Computed values

1. ordered Na0.75Li0.25AlO2 (space group C2), neutral Na vacancy (V_Na) (site 2 of 2), cell size N_atoms = 32: PBE net spin moment of the cell 1 μB, largest spin moment on one atom 0.148 μB
2. Li2CuO2 (space group Immm), F on the O site (F_O), x_F = 10%: PBE (remark: doubtful) net spin moment of the cell 4 μB, largest spin moment on one atom 0.541 μB